Simulation summary

We ran r2SCAN ΔSCF on r2SCAN+rVV10 geometries on a surface Ga atom (bonded to H and 3 O; 1.0 Å below the adsorbate-free surface's top heavy atom) beside reacted SiH(NMe2)3 (split into C6H18N3Si (on O) and H (on Ga)) on amorphous InGaZnO4 with 6.9 OH per nm² (coverage 0.86 per nm²) (remark: its lab check passed, but had no case like this; one small patch, and a learned potential made the glass; the surface is metastable, as it has a lower form; other products may be lower) and found that its XPS chemical shift of Ga 2p3/2 from the substrate component is 0.25 eV, its initial-state component of the Ga 2p3/2 binding energy shift with respect to the substrate line is 0.06 eV and its final-state contribution to the Ga 2p3/2 core-level shift relative to the substrate peak is 0.19 eV.